Calculated properties

r2SCAN meta-GGA gives a fluorine dopant on an oxygen site (4-fold site) in orthorhombic BaSnHf2O6 [Pmm2] (8.33% F) a calculated widest band gap in the vicinity of the Fermi level of 3.316 eV and a calculated gap between the highest occupied and lowest unoccupied levels of 0.000 eV. MACE-MPA-0 (machine-learned potential) gives tetragonal PdNi2 [I4/mmm] a G_Hill of 81.16 GPa, a Hill Young's modulus EH of 212.9 GPa, an elastic tensor component C11 of 306.2 GPa, an elastic tensor component C12 of 104.4 GPa, an elastic tensor component C13 of 159.2 GPa and an elastic tensor component C33 of 239.0 GPa. HSEsol predicts that the (10-10) face of hexagonal Zn2SSe [P63mc] (10.3 Å film) has a calculated bandgap energy of 2.3 eV. DFT (PBE) predicts that the (100) face of orthorhombic Ni3Sn [Pmmn] (4.3 Å film) has a surface energy γ of 1.3 J m⁻². SevenNet-0 (machine-learned potential) predicts that the (110) face of orthorhombic WReB [Fmmm] (4.0 Å film) has a surface energy γ of 2.6 J m⁻². DFT (PBE) predicts that the (100) face of orthorhombic TiNbO4 [Cmmm] (13.2 Å film) has a vacuum work function of 4.9 eV. PET-OMat-S (machine-learned potential) predicts that monoclinic PdPtTe2 [Pm] has a ΔHf of -0.3 eV/atom. DFT (PBE) gives a cadmium dopant on an iron site in rhombohedral bismuth iron oxide (1 in 6) a substitution energy of 1.5 eV. DFT (PBEsol) gives the (010) face of orthorhombic Lu2YN3 [Immm] (4.8 Å film) an IP of 2.7 eV. r2SCAN meta-GGA gives a free-standing 2D crystal of rhombohedral ZrCl (zirconium(I) chloride) [R-3m] (1 layer) (remark: doubtful) a density of states within about 0.2 eV of the Fermi energy of 0.210 states/eV per atom. DFT-LDA predicts that a selenium dopant on a bromine site in monoclinic Ru2PS2Br [P21] (1 in 4) has a substitution energy of 0.0 eV. PBE+D3(BJ) gives a free-standing 2D crystal of monoclinic CrNbS4 [Cm] (1 layer) a vacuum work function of 5.9 eV.